Computed values

When the Ba-Mg-Bi compound BaMg2Bi2 in P-3m1 is calculated with r²SCAN, the electronic dielectric permittivity εel (r2SCAN meta-GGA) is 10.51.
We ran r²SCAN+rVV10 on the W-Tc-Pt compound WTc6Pt in Fm-3m and found that its total magnetic moment per atom is 0.00 μ_B/atom.
We ran r²SCAN on GdRuSi in P4/nmm and found that its calculated density is 8.08 g/cm3, its energy relative to competing phases is -43 meV per atom, its energy of cohesion is 5.85 eV per atom and its electronic DOS g(EF) is 0.50 per eV per atom.
When dolomite-type BaTi(BO3)2 in R-3 is calculated with r²SCAN+rVV10, the total magnetic moment per atom is 0.00 μ_B/atom.
When the (001) surface of Zr2Si2AsTe in I4/mmm is calculated with r²SCAN, the work function is 4.83 eV.
We ran HSE06 on Ca2PCl in Fd-3m and found that its calculated Eg^dir is 2.25 eV.
We ran HSE06 on lead yttrium fluoride (PbYF7) in P2_1 and found that its calculated band gap is 5.16 eV.
When a crystal of WS2 grown at anion share 0.5 and a temperature of 1100 °C, with niobium doping of 10^18 per cm³ is calculated with r²SCAN, the log₁₀(p/cm⁻³) is 17.55, the acceptor energy level is 0.110 eV, the base-10 logarithm of the equilibrium solubility in cm⁻³ is 20.70 and the dopant supersaturation is -1.32 eV.